Simulation summary

- Ba3Sr2N2S2 in Cm: DFT-r2SCAN mean distance from Sr to its 3 nearest neighbours 2.823 Å, mean distance from Ba to its 3 nearest neighbours 2.845 Å
- Sr2Ca4P3At3 in C2/m: DFT-r2SCAN mean distance from Sr to its 3 nearest neighbours 3.015 Å, mean distance from Ca to its 3 nearest neighbours 2.877 Å